DFT results

compound & space group & system & method & remark & result \\
\hline
ZnInGaO4 & R3m, #160 & Er-on-Zn substitution (Er_Zn), ordered host, defect in charge state +1 & PBEsol & its small supercell probably lowers the symmetry & on-site force constant of Er (softest direction) 19.3 eV/Å²; on-site force constant of Er (intermediate direction) 19.4 eV/Å²; on-site force constant of Er (stiffest direction) 21.6 eV/Å² \\
the gas-phase dissociative electron attachment e⁻ + CoHF2 → CoHF + F⁻ & - & - & CCSD(T)//ωB97X-D3(BJ) & not checked against measurements; spin-contaminated & thermochemical threshold energy at 0 K 0.44 eV \\
initially bare Si0.5Ge0.5(100), with buckled dimers (p(2×2)), after adsorbing 16.3 F per nm² & - & removal of one surface atom as SiF4(g), A = 1.23 nm² per surface cell & rev-vdW-DF2//r2SCAN+rVV10 & not checked against measurements; a rebuilt layer, which a real surface needn't reach; an upper bound; one random arrangement of the alloy & removal energy (at the easiest site found, with any ligands taken from the surface) 0.86 eV \\
AuAl & P21/m, #11 & Al monovacancy (V_Al), beta = 92° & PBEsol & the same calculation in r2SCAN missed its lab check on diffusion in compounds; the path runs obliquely to this direction & migration barrier (across (100)) 0.96 eV; activation energy of diffusion, formation plus migration (across (100), stoichiometric crystal at 300 °C) 1.87 eV; migration barrier (across (001)) 0.96 eV; activation energy of diffusion, formation plus migration (across (001), stoichiometric crystal at 300 °C) 1.87 eV \\